## clean Cu2O(111), reaction Cu* + HCl(g) + pyridine(g) → Cu vacancy holding 1 H + CuCl(py)(g) (py = pyridine) at a top Cu atom (originally bonded to 1 O), 1.24 nm² cell
HSE06-D3(BJ)//r2SCAN+rVV10 results
remark: not checked against measurements; its electronic state is in doubt
overall reaction energy per atom removed: 0.33 eV

## beta-Ga2O3 (C2/m), Be on Ga's site next to Fe on Ga's site, charge -1, spin 5/2, on the Ga site with 4 O at a mean 1.84 Å and the Ga site with 6 O at a mean 2.00 Å, about C1 symmetry, nucleus: O with 3 Ga at 1.86 to 2.08 Å and 1 Fe at 2.07 Å, 2.07 Å from the atom with the most spin
HSE results
net p spin on the atom (in its PAW sphere): 0.063 electrons

## anatase titanium(IV) oxide (I41/amd, No. 141), Cu_Ti defect, net spin 5 μB at charge +2 and 4 μB at charge +1
HISS + one-dimensional multiphonon theory with HSE06 coupling results
remark: the same atoms are lower as another defect; a lower electronic state was found; a real capture probably passes through an excited state; the host also self-traps holes; such values missed their lab check badly, and real capture can be far faster
direct multiphonon capture cross-section at 300 K (hole capture at charge +1): 1.7e-15 cm²

## iodine-passivated Si(100)-2×1 surface with one iodine atom on each dimer atom, etch step (*Si)2(*SiI)SiI + F2(g) → (*Si)2SiIF + *SiIF (F2 breaking the Si-Si dimer bond), 1.18 nm² cell
r2SCAN+rVV10 results
remark: a ligand bridges two atoms, which the equation doesn't show; includes the strain of a crowded layer
change in the cell's outward dipole (after the step, with any gaseous product gone, from the surface before the step): 0.01 e Å

## Ni occupying a Sc site at the coincidence-site-lattice Σ3 (112)[1-10] symmetric tilt boundary in L1_2 Al3Sc, one solute atom per 1.64 nm²
RPBE results
remark: not checked against measurements; the cut leaves faces that lie above the crystal's plain ones
Rice-Wang change in the work of separation per solute atom (negative if embrittling) (solute at its most stable site on either fracture surface): -0.82 eV

## hydroxyl-covered monoclinic HfO2(-111) with OH densities of 2.3 nm⁻² (terminal) and 2.3 nm⁻² (bridging), C atom (in C4H12N2Sb; bonded to 3 H and N; 1.2 Å above the adsorbate-free surface's top heavy atom) of the adsorbed product of the step O-H* + Sb(NMe2)3 → O-Sb(NMe2)2* + HNMe2, coverage 0.76 per nm²
r2SCAN on r2SCAN+rVV10 geometries results
remark: the product may have lower forms; less sure, as electrons probably drifted into a level that the hole pulls down
Bader charge of C (with the core hole, counting its charge): -0.84 e
adsorbate's gain of Bader electrons with the core hole (which overstates the charge transfer): 0.18

## MgSe2Zn (P-4m2, No. 115), Pd_Zn defect, an ordered alloy
DD-RSH-CAM results
remark: a charge may not be stable
lowest stable charge: -2 e

## additional cobalt atom in the amorphous AlN matrix, charge +1, mean over cells
r2SCAN+rVV10 on r2SCAN geometries results
remark: not checked against measurements; a learned potential made the glass; a saddle is unconfirmed
barrier to migrate 10 Å from its lowest site: 2.61 eV